* the reaction MoCl4* + SiH3* → MoCl3* + SiH3Cl* on Si-terminated Mo5Si3(110): rev-vdW-DF2 (remark: the barrier may be far too high, as the path may not begin at the reactant's lowest pose; the path may not begin at the reactant's pose) length of the breaking Mo-Cl bond in the transition state 2.53 angstrom, transition-state Cl–Si distance for the bond being formed 2.51 angstrom, magnitude of the imaginary vibrational wavenumber at the saddle point, slab kept rigid 37 cm⁻¹, q_ads(TS), net Bader charge -1.13 e, ZPVE correction to the forward barrier height -0.06 eV